Calculations on Ru(10-10) with adsorbed MoO2Cl2 and no other surface species or termination layer (non-dissociative adsorption, θ = 1.09 nm⁻²) with r2SCAN+rVV10 (remark: at best metastable, as a reacted form is lower in r2SCAN+rVV10) yield a total Bader charge summed over the adsorbate atoms, net of nuclear charge of -1.46 e and a work function change upon adsorption of 0.16 eV.
Calculations on a Ga atom (bonded to 4 O at 1.80 to 1.89 Å) (the higher in coupling of 2 such) in amorphous In-Ga-Zn oxide (In:Ga:Zn = 1:2:1) (defect-free, quenched sample 5) with DFT-r2SCAN (remark: such values missed their lab check; a learned potential made the glass) yield a ⁷¹Ga C_Q of 17.6 MHz and a quadrupole asymmetry parameter η of 0.60.
Calculations on a Ti_i center in cubic BN (charge-neutral) with DFT-r2SCAN yield a minimum principal value of the onsite force-constant tensor Φ_ii of the titanium atom of 44.9 eV/Å², a Ti self-force constant in the principal direction of intermediate stiffness of 44.9 eV/Å² and a maximum principal value of the onsite force-constant tensor Φ_ii of the titanium atom of 88.4 eV/Å².
With optB88-vdW on rev-vdW-DF2 geometries, we obtain for an ordered monolayer of the thiol C6H6S (R-SH → RS* + ½ H2, R = phenyl) on bare (001) face of tetragonal W2N adopting the β-Mo2N structure (grafting density 3.64 molecules/nm², 2 per simulation cell) (remark: this kind of calculation missed its lab check; such changes were mostly too negative; noisy by about 0.05 eV; a ring has leant over, and binds through its carbons) a work function change upon coating of -1.02 eV.
Calculations on an O atom (bonded to 1 In, 1 Ga and 2 Zn; 3.14 Å from the defect) at interstitial H (charge -1; as H on metal; nearest metals Zn at 1.6 Å, Ga at 1.8 Å, In at 3.1 Å, In at 3.3 Å and In at 3.3 Å) in In-Ga-Zn oxide (amorphous, 3:1:1 metal atomic ratio) with DFT-r2SCAN (remark: such values missed their lab check; a learned potential made the glass; usually not the lowest form at this charge) yield a ¹⁷O quadrupole coupling constant (C_Q) of -2.44 MHz and a quadrupole asymmetry parameter η of 0.33.
Calculations on InGaZnO4 (R3m) doped with silicon to 4.9×10²⁰ atoms/cm³ (4% of the gallium sites) (crystalline, Ga and Zn in distinct layers, ordered neutral dopants, lattice constants fixed at pristine r2SCAN values, SOC neglected) with DFT-r2SCAN (remark: not checked against measurements) yield an rms electron–impurity matrix element times supercell volume at momentum transfer 0.50 Å⁻¹, 0.80 eV from the band edge of 24 eV Å³.
With ωB97M-V//ωB97X-D3(BJ), we obtain for the gas-phase ligand exchange Ta((CH3)3CN)(N(CH3)2)3 + SiH2Cl2 → TaH((CH3)3CN)(N(CH3)2)2 + SiHCl2N(CH3)2 (remark: not checked against measurements) a H(products) − H(reactants) at 298 K of 10.8 kJ mol⁻¹, a reaction Gibbs free energy (T = 100 °C, p = 1 bar) of -2.1 kJ mol⁻¹, a reaction Gibbs free energy (T = 200 °C, p = 1 bar) of -5.5 kJ mol⁻¹, a reaction Gibbs free energy (T = 300 °C, p = 1 bar) of -9.0 kJ mol⁻¹ and a reaction Gibbs free energy (T = 400 °C, p = 1 bar) of -12.4 kJ mol⁻¹.
Calculations on a surface Al atom (bonded to 8 Al, and to Si of the adsorbate; 0.1 Å above the adsorbate-free surface's top heavy atom; one of 2 alike) beside the adsorbed product of the step SiH2Cl* → SiH2* + Cl* (earlier: SiH2Cl2 dissociates at its bond to Cl) on pristine aluminum (111) substrate (adsorption density 0.91 nm⁻²) with RPBE ΔSCF on r2SCAN+rVV10 geometries (remark: its lab check passed, but had no case like this; the product may have lower forms) yield an E_B(Al 2p3/2) (E_F = 0, calibrated to one experimental line) of 72.57 eV and a ΔBE(Al 2p3/2) vs. the substrate peak of -0.08 eV.
Calculations on the bound Ar–vacancy pair, with the vacancy on the Sc site, in ScAl [Pm-3m] (Ar adjacent to 8 Al and 6 Sc) with PBEsol on rescaled r2SCAN geometries (remark: not checked against measurements) yield an E_b of interstitial Ar to the vacancy (no ZPE, E_b > 0 for attraction) of 3.51 eV and an E_b(Ar–vacancy) for interstitial Ar (positive = bound, incl. r²SCAN ZPE) of 3.53 eV.
Calculations on the aqueous cleavage of the Si-N bond of Si(NH2)2(OH)-NH2 (a cluster model of silicon nitride) by HF with HCl (3 further explicit waters, etchant at 1 mol/L, its parts already together, associative path) with ωB97M-V/SMD//B3LYP-D4 (remark: this method missed its lab check) yield an E_el(INT3, adduct) − E_el(separated reactants) of -189.8 kJ mol⁻¹, an electronic energy of the fourth transition state relative to the separated reactants (Si-F forms) of -171.0 kJ/mol, a relative electronic energy of intermediate 4 (adduct, separated reactants = 0) of -266.4 kJ mol⁻¹, a ΔE_elec of TS5 (Si-N bond rupture) relative to infinitely separated reactants of -220.2 kJ mol⁻¹ and a product complex (PC) electronic energy relative to infinitely separated reactants of -251.6 kJ mol⁻¹.
With RPBE//rev-vdW-DF2, we obtain for NO on (131)-oriented C54 TiSi2 with a mixed Si/Ti terminating layer (crystal axes chosen so that a < b < c) (remark: the same calculation in rev-vdW-DF2 missed its lab check on binding energies) a Gibbs adsorption energy within the harmonic approximation at 200 °C and 10 Pa of -1.66 eV, a Gibbs adsorption energy within the harmonic approximation at 300 °C and 10 Pa of -1.40 eV and a Gibbs adsorption energy within the harmonic approximation at 400 °C and 10 Pa of -1.14 eV.
With rev-vdW-DF2 with HSE06 band edges, we obtain for a P_i center in ordered GeSe0.25S0.75 [P-1] (ordered compound, μ_i set to the pure elements) (remark: a lower state may be missing; not checked against measurements) a defect formation energy at mid-gap of 1.09 eV and a favored charge state for the Fermi level at the gap center of -1 e.
Calculations on an ordered monolayer of the phosphonic acid C12H11O3P (R-PO(OH)2 → RPO3H* + ½ H2, R = biphenyl-4-yl) on pristine (111) facet of Pt (grafting density 4.28 molecules/nm², 2 per simulation cell) with rev-vdW-DF2 (remark: this kind of calculation missed its lab check; such changes were mostly too negative) yield a work function change upon coating of -2.11 eV.
Calculations on the Al_Y–Zr_Y pair in cubic Y2O3 [Ia-3] (most stable configuration of each charge state) with DFT-HSE06 (remark: not checked against measurements) yield a lowest diagonal component of the elastic dipole tensor in its principal axes, for charge state +1 and a Fermi level at the valence band edge (positive if it swells the crystal) of -24.1 eV, an intermediate principal double-force moment of the defect (elastic dipole, positive = expansive), charge +1, Fermi level at the top of the valence band of -11.5 eV and a P_1 in the +1 charge state for E_F = E_v (elastic dipole principal values ordered P_1 ≥ P_2 ≥ P_3, positive for dilatation of the crystal) of -7.4 eV.
With r2SCAN+rVV10, we obtain for a neutral O atom on As's site in clean (110)-oriented AlAs surface (periodic surface cell, 1.36 nm²) (remark: includes a rearrangement of the surface; the dopant has lost some of that site's bonds) a q(O) from Bader partitioning, layer 2 of -1.81 e and a Bader partial charge on oxygen in the 3rd atomic layer of -1.82 e.
Calculations on the PH2 adsorbate on the Al/Ru-terminated RuAl(110) facet with rev-vdW-DF2 yield a q_Bader(ads) of -0.16 e, a ΔΦ_ads at an area of 1.01 nm² per adsorbate of -0.15 eV and a harmonic ν_max of the adsorbate of 2269 cm^-1.
With harmonic transition-state theory on r2SCAN+rVV10//rev-vdW-DF2, we obtain for the reaction Ir(CH2CHCHCH2)(Cp)* → Ir(cyclo[CCHCHCHCH])(CH2CHCHCH2)* + H* on Ir(111) (remark: the same calculation in rev-vdW-DF2 missed its lab check on barriers; an adsorbate's ring lies on the surface, and has nearly left its metal) a lg(k_rev/s⁻¹) at 300 °C, site-normalised, unit coverages of -20.1.
Calculations on polar orthorhombic Hf0.5Zr0.5O2 (space group 29) with cation-site Ba at 3.12% and compensating O vacancies on 1.56% of the O sublattice ((111) film with ε_xx = ε_yy = +2% in the film plane, one Zr16Hf15BaO63 SQS supercell, homogeneous reversal, former spacer layers carrying the polarization afterwards and former polar layers acting as spacers) with r2SCAN+rVV10 yield a mean anion displacement relative to the cations of 0.503 angstrom and an effective anion charge averaged over the switching path of -1.95 e.
With DFT-r2SCAN, we obtain for an O atom (bonded to 2 In and 2 Zn at 1.99 to 2.14 Å) in amorphous In-Zn-O with In:Zn = 1:2 (no defects, quench #6) (remark: such values missed their lab check; a learned potential made the glass) a ¹⁷O quadrupole coupling constant (C_Q) of -2.56 MHz and a quadrupole asymmetry parameter η of 0.64.
With RPBE//r2SCAN+rVV10, we obtain for the reaction HCl(g) → HCl(surface, split or whole) on silicon (111) surface, fully hydrogen-terminated with one H per top Si atom, after adsorbing 5.2 HCl per nm² (1.15 nm^2 surface supercell) (remark: r2SCAN+rVV10 missed its lab check on metals; a rebuilt layer, which a real surface needn't reach) a mean ΔE_rxn from 3.5 nm⁻² up to this coverage of -0.45 eV.
With r2SCAN+rVV10 on rescaled r2SCAN geometries, we obtain for I diffusing interstitially in NiSi [Pnma] (stable configuration: substitutional I on the Si sublattice plus the ejected Si atom) (remark: not checked against measurements; the lowest interstitial has a host atom off its site, which may take a high barrier to reach; the small cell strains the interstitial, raising its energy; the small cell strains the saddle, raising its energy) an E_m (3D diffusion, without ZPE) of 2.47 eV and an energy barrier to diffusion in 3D with zero-point vibrational energy from r2SCAN of 2.45 eV.
Calculations on transition state 1 in the aqueous-phase Zr–O scission of the ZrO2 model cluster Zr(OH)3-OZr(OH)3 by HF (6 further explicit waters, etchant at 1 mol/L, a path on which the metal first binds the new group; at this point: Zr-F forms) with ωB97M-V/SMD//B3LYP-D4 yield a Wiberg index of the scissile Zr–O bond to the leaving group of 0.81, a partial charge on the central Zr from IAO population analysis of 1.71 e, an IAO charge q(O) of the leaving atom of -0.82 e and a Wiberg bond index of the forming Zr–F bond of 0.12.
Calculations on one He atom in amorphous LaAlO3 (at one cell's bottleneck, in a ring of 2 Al, 2 La and 4 O atoms, centred 1.83 Å from the nearest atom of the undisturbed glass, closest contact He to O 2.09 Å) with r2SCAN+rVV10 (remark: a learned potential made the glass; the top is approximate, as no saddle converged) yield a hopping distance for the barrier crossing of 3.4 angstrom, a net displacement of the most displaced host atom in the barrier-crossing event of 0.4 angstrom, a single-jump E_a from the less stable side (coarser settings) of 0.64 eV and an activation energy for that single hop out of the deeper well (coarser computational settings) of 0.73 eV.
With DFT-r2SCAN, we obtain for the N_As–O_As pair in GaAs (charge +1, Cs symmetry, local vibrational mode: the 3rd highest of 6, shared by the defect's N and O) a kinetic energy distribution (KED) fraction for the O atom in the defect of 0.56, a kinetic energy distribution (KED) fraction for the N atom in the defect of 0.36 and a displacement angle θ relative to ⟨111⟩ (defect O) of 19 °.